Compound, Space group, System, Functional, Calculated largest gap near EF [eV], Calculated ε(lowest unoccupied) − ε(highest occupied) [eV]
In4GaPAs4, Cm, "neutral As vacancy (site 3 of 4), 30-atom cell", hybrid DFT (HSE06), 1.074, 0.000